First-principles data

* amorphous SiO2 with a surface OH density of 4.1 nm⁻², band of the Si-O stretch of OH bonded to Si (mixed with the bend of OH bonded to Si; motion of the slab's own bonds; the higher in wavenumber of 2 such; one mode per cell) at the reacting site before the step O-H* + Si(nPr)(OMe)3 → O-Si(OMe)3* + C3H8, 1.5 nm² surface cell: GGA-PBEsol (remark: such values missed their lab check in r2SCAN+rVV10; one small patch, and a learned potential made the glass) vibrational frequency in the harmonic approximation 1057 cm-1